Computed values

* Co at the fcc Cu Σ5 (210)[001] symmetric tilt GB, substituting for Cu 1.7 Å from the boundary plane, one solute atom per 0.86 nm²: r²SCAN (remark: this method missed its lab check) segregation energy from a substitutional site in bulk Cu (negative if bound) -0.01 eV